formula; symmetry; case; functional; remark; result
amorphous SiO2 with 4.1 Si-CH3 per nm²; -; "C atom (in CH3; bonded to 3 H, and to Si of the surface) of reacted AlMe3 (split into C2H6Al (on O) and CH3 (on Si)), coverage 0.69 per nm²"; PBEsol ΔSCF on r2SCAN+rVV10 geometries; "not checked against measurements; one small patch, and a learned potential made the glass; other products may be lower"; C 1s XPS chemical shift vs. gas-phase Al(CH3)3 (its C bonded to 3 H and Al) -0.27 eV
bare Si(100) slab with p(2×2) dimer buckling; -; "C atom (bonded to 3 H and Si; one of 2 alike) of intact adsorbed SiMe2Cl2, surface coverage 0.85 nm⁻²"; HSE06 ΔSCF on r2SCAN+rVV10 geometries; "not checked against measurements; at best metastable, as a reacted form is lower"; core-level C 1s binding-energy shift (relative to C bonded to 3 H and Si in gaseous SiMe2Cl2) -0.66 eV
hydroxylated (0001) surface of α-Al₂O₃ with a bridging OH density of 15.3 nm⁻²; -; "C atom (bonded to 3 H and C; one of 2 alike) of intact adsorbed AlMe2(OiPr), surface coverage 0.73 nm⁻²"; PBEsol ΔSCF on r2SCAN+rVV10 geometries; not checked against measurements; C 1s binding energy shift relative to C bonded to 3 H and C in gas-phase AlMe2(OiPr) -1.37 eV
hydroxylated anatase TiO₂(001) surface (4.7 terminal OH/nm²); -; "C atom (bonded to 3 H and C; 2.1 Å above the adsorbate-free surface's top heavy atom) of intact adsorbed iPrOH, surface coverage 0.78 nm⁻²"; r2SCAN ΔSCF on r2SCAN+rVV10 geometries; "not checked against measurements; the real surface's full reconstruction is left out"; "core-level C 1s binding-energy shift (relative to C bonded to 3 H and C in gaseous iPrOH) -0.06 eV; initial-state part of the C 1s shift (relative to C bonded to 3 H and C in gaseous iPrOH) 1.06 eV; final-state (screening) part of the C 1s shift (relative to C bonded to 3 H and C in gaseous iPrOH) -1.12 eV"
bare amorphous InGaZnO4; -; C atom (bonded to F and 2 C, and to Zn of the surface) of intact adsorbed hexafluorobutadiene, coverage 0.86 per nm²; PBEsol ΔSCF on r2SCAN+rVV10 geometries; "not checked against measurements; one small patch, and a learned potential made the glass; a bond of the surface opens"; core-level C 1s binding-energy shift (relative to C bonded to 2 C and F in gaseous C4F6) -2.03 eV
Ru(0001) (clean surface); -; "C atom (bonded to 2 H and 2 C; one of 2 alike) of intact adsorbed BuOH, surface coverage 0.99 nm⁻²"; r2SCAN ΔSCF on r2SCAN+rVV10 geometries; not checked against measurements; "core-level C 1s binding-energy shift (relative to C bonded to 2 H and 2 C in gaseous BuOH, 1.52 and 1.52 Å from its heavy neighbours, after adding the adsorbate-free surface's work function) -0.72 eV; initial-state part of the C 1s shift (relative to C bonded to 2 H and 2 C in gaseous BuOH, 1.52 and 1.52 Å from its heavy neighbours, after adding the adsorbate-free surface's work function) 1.55 eV; final-state (screening) part of the C 1s shift (relative to C bonded to 2 H and 2 C in gaseous BuOH, 1.52 and 1.52 Å from its heavy neighbours, after adding the adsorbate-free surface's work function) -2.27 eV"
TiN(111) slab capped by a complete O plane in place of the next N plane, with one O–H bond per three capping O atoms; -; "C atom (in C7H18NSi, which has no bond to the surface; bonded to 2 H, N and C; one of 2 alike) of reacted trimethyl(pyrrolidino)silane (turned into C7H18NSi (with H from the slab, with no bond to the surface)), surface coverage 1.08 nm⁻²"; RPBE ΔSCF on r2SCAN+rVV10 geometries; "not checked against measurements; an idealized termination; other products may be lower; the hole is probably overscreened in this small cell; a charge-transfer final state, so the main line may lie higher"; core-level C 1s binding-energy shift (relative to C bonded to 2 H, N and C in gaseous SiMe3(NC4H8), after adding the adsorbate-free surface's work function) -0.17 eV
NH₂- and NH-covered beta-phase Si₃N₄(0001) (6.0 and 6.0 per nm², respectively); -; "C atom (bonded to 2 H, C and Zn; one of 2 alike) of intact adsorbed ZnEt2, surface coverage 0.67 nm⁻²"; HSE06 ΔSCF on r2SCAN+rVV10 geometries; not checked against measurements; core-level C 1s binding-energy shift (relative to C bonded to 2 H, C and Zn in gaseous ZnEt2) -2.23 eV
pristine CoSi₂(111) terminated by a complete Si–Co–Si triple layer; -; "C atom (in C3H5O; bonded to O and C, and to Co of the surface) of reacted EtCOOH (split into C3H5O (on Co and Si) and OH (on Si)), surface coverage 0.91 nm⁻²"; RPBE ΔSCF on r2SCAN+rVV10 geometries; "not checked against measurements; other products may be lower"; ΔEB(C 1s) relative to C bonded to 2 O and C in C2H5COOH(g), after adding the adsorbate-free surface's work function Φ -4.63 eV
Ir(111) surface with a 1/4 ML (2×2) oxygen overlayer in fcc hollow sites; -; "C atom (in C6H14NSi; bonded to H, N and 2 C; one of 2 alike) of reacted SiH3(NiPr2) (split into C6H14NSi (on Ir and O), 2 × H (on Ir) and OH (with O from the slab, with no bond to the surface)), surface coverage 0.98 nm⁻²"; PBEsol ΔSCF on r2SCAN+rVV10 geometries; "not checked against measurements; other products may be lower"; core-level C 1s binding-energy shift (relative to C bonded to H, N and 2 C in gaseous SiH3(NiPr2), after adding the adsorbate-free surface's work function) -1.02 eV
bare Al(111); -; "C atom (in CF; bonded to F, and to 3 Al of the surface) of reacted CF2 (split into CF (on Al) and F (on Al)), coverage 0.91 per nm²"; PBEsol ΔSCF on r2SCAN+rVV10 geometries; "not checked against measurements; other products may be lower"; C 1s BE shift from C with 2 bonded F neighbors in CF₂ vapor (WF of the adsorbate-free surface added) -10.09 eV
hydroxylated (-111) surface of monoclinic HfO₂ with 2.3 terminal and 2.3 bridging OH groups per nm²; -; "C atom (in C9H17HfN2O3; bonded to H, O and 2 C; one of 2 alike) of the adsorbed product of the step O-Hf(C5H5)(NMe2)2* + O3 → O-Hf(NMe2)2(C5H5O3)* (earlier: HfCp(NMe2)3 binds at O-H and loses NMe2 as HNMe2), surface coverage 0.76 nm⁻²"; HSE06 ΔSCF on r2SCAN+rVV10 geometries; "not checked against measurements; the product may have lower forms"; C 1s core-level shift (CLS) referenced to the C atom with H, 2 C and Hf neighbors in an isolated HfCp(NMe2)3 molecule 1.57 eV
4H-silicon carbide; No. 186; H-B pair (Hᵢ–B_Si), 4H polytype, charge 0, on the Si site with 4 C at 1.89 to 1.90 Å, atom: C with 1 H at 1.09 Å and 3 Si at 1.86 Å, 1.1 Å from the defect; PBEsol ΔSCF on r2SCAN geometries; "such values missed their lab check; it made C-H's shift too negative; r2SCAN's shift here is over 25% off that measured for like bonds"; "ΔEB(C 1s) relative to the same site in the perfect lattice 0.00 eV; C 1s BE shift referenced to the mean over C sites in the pristine host -0.02 eV"
heterostructure of Al₂O₃ on 4H-SiC with (0001) substrate orientation; -; "C atom (bonded to 3 Si at 1.86 to 1.88 Å and 1 Al at 2.12 Å; 2.9 Å from the defect's centre; 0.8 Å into the 4H-SiC from the interface at the C face (000-1) of 4H-SiC) at a C dangling bond (backed by three Si) (charge -1; 0.9 Å into the 4H-SiC from the interface at the C face (000-1) of 4H-SiC) in a stack"; PBEsol ΔSCF on HSE06 geometries; "atoms' shifts narrowly missed their lab check; one small model of the interface"; "C 1s core-level shift relative to the same atom in the defect-free structure -0.76 eV; ΔEB^initial(C 1s) vs. the same atom without the defect -0.71 eV; final-state (screening) contribution to the C 1s binding energy shift relative to the same atom in the defect-free structure -0.05 eV"
hydroxylated m-ZrO₂(-111) at a bridging OH coverage of 4.5 nm⁻²; -; "C atom (in C9H24N3Zr; bonded to 3 H and N; one of 3 alike) of the adsorbed product of the step O-H* + Zr(NEtMe)4 → O-Zr(NEtMe)3* + HNEtMe, surface coverage 0.75 nm⁻²"; r2SCAN ΔSCF on r2SCAN+rVV10 geometries; "not checked against measurements; the product may have lower forms"; "C 1s core-electron binding energy shift ΔCEBE relative to C with 3 H and N as bonded neighbours in Zr(NEtMe)4 vapour -0.79 eV; initial-state part of the C 1s shift (relative to C bonded to 3 H and N in gaseous Zr(NEtMe)4) 0.36 eV; final-state (screening) part of the C 1s shift (relative to C bonded to 3 H and N in gaseous Zr(NEtMe)4) -1.15 eV"
bare RuAl(110); -; "C atom (in CH3In; bonded to 3 H and In) of reacted InMe3 (split into CH3In (on Al and Ru) and 2 × CH3 (on Al and Ru)), coverage 1.00 per nm²"; RPBE ΔSCF on r2SCAN+rVV10 geometries; "not checked against measurements; other products may be lower; a charge-transfer final state, so the main line may lie higher"; shift in carbon 1s binding energy from that of carbon bonded to 3 H and In in trimethylindium vapour, on adding the work function of the surface without the adsorbate -0.93 eV
Mo(110) (clean surface); -; "C atom (bonded to 3 H and C; one of 2 alike) of intact adsorbed iPrOH, surface coverage 0.89 nm⁻²"; r2SCAN ΔSCF on r2SCAN+rVV10 geometries; "not checked against measurements; the hole is probably overscreened in this small cell"; "core-level C 1s binding-energy shift (relative to C bonded to 3 H and C in gaseous iPrOH, after adding the adsorbate-free surface's work function) -0.37 eV; final-state (screening) part of the C 1s shift (relative to C bonded to 3 H and C in gaseous iPrOH, after adding the adsorbate-free surface's work function) -1.96 eV"
zinc-blende gallium arsenide; No. 216; vacancy-C pair (VAs–CAs), charge 0, atom: C with 4 Ga at 1.98 to 2.07 Å, part of the defect; HSE06 ΔSCF on r2SCAN geometries; "such values missed their lab check; one k-point can split like atoms by about 0.3 eV"; C 1s BE shift referenced to the carbon-on-arsenic defect with charge -1 0.37 eV
Cu(111) (clean surface); -; C atom (bonded to H and 2 C) of intact adsorbed acetylacetone (enol), surface coverage 1.14 nm⁻²; RPBE ΔSCF on r2SCAN+rVV10 geometries; not checked against measurements; core-level C 1s binding-energy shift (relative to C bonded to H and 2 C in gaseous Hacac, after adding the adsorbate-free surface's work function) -1.14 eV
Co(0001) (clean surface); -; "C atom (in C6H6N; bonded to N and 2 C, and to Co of the surface) of the adsorbed product of the step aniline → NHPh* + H* (aniline dissociates at a bond to H), surface coverage 1.19 nm⁻²"; PBEsol ΔSCF on r2SCAN+rVV10 geometries; "not checked against measurements; the product may have lower forms"; core-level C 1s binding-energy shift (relative to C bonded to N and 2 C in gaseous aniline, after adding the adsorbate-free surface's work function) -0.91 eV
bare AlN(10-10) surface; -; "C atom (in C5H7O2; bonded to 3 H and C; C-C 1.49 Å) of reacted acetylacetone (enol) (split into C5H7O2 (on Al and N) and H (on N)), surface coverage 1.08 nm⁻²"; HSE06 ΔSCF on r2SCAN+rVV10 geometries; "not checked against measurements; other products may be lower"; ΔEB(C 1s) relative to C bound to 3 H and C (non-H neighbor at 1.49 Å) in the free Hacac molecule -1.72 eV
bare Si₀.₅Ge₀.₅(100) in the p(2×2) buckled-dimer reconstruction; -; "C atom (in C2H6N; bonded to 3 H and N; one of 2 alike) of reacted SiMe2(NMe2)2 (split into C4H12NSi (on Ge and Si) and C2H6N (on Si)), surface coverage 0.82 nm⁻²"; r2SCAN ΔSCF on r2SCAN+rVV10 geometries; "not checked against measurements; one random arrangement of the alloy; other products may be lower"; "C 1s XPS chemical shift vs. C bonded to 3 H and one N in gas-phase BDMADMS -0.64 eV; C 1s core-level shift in the initial-state approximation, referenced to C bonded to 3 H and N in gaseous Me2Si(NMe2)2 1.12 eV; screening contribution to ΔBE(C 1s) relative to C bonded to 3 H and N in gaseous (CH3)2Si[N(CH3)2]2 -1.76 eV"
C (carbon); No. 227; substitutional As (AsC), charge +1, atom: C with 3 C at 1.52 Å and 1 As at 1.77 Å, 1.8 Å from the defect; r2SCAN ΔSCF; "such values missed their lab check; less sure, as charge may have moved towards the hole"; "EB(C 1s) − EB(C 1s, perfect crystal) 0.76 eV; ΔEB(C 1s) due to final-state effects (vs. the pristine host) -0.09 eV"